Calculated properties

bare (110)-oriented tungsten surface, surface W atom (bonded to 10 W, and to N and Ta of the adsorbate; 0.1 Å above the adsorbate-free surface's top heavy atom) beside reacted Ta(NMe2)5 (split into C8H24N4Ta (on W) and C2H6N (on W)), surface coverage 0.88 nm⁻²; r²SCAN on r²SCAN+rVV10 geometries (remark: other products may be lower); initial-state Bader charge of W (no core hole): 0.17 e; QTAIM charge of W in the presence of the core hole, including the hole's charge: -0.44 e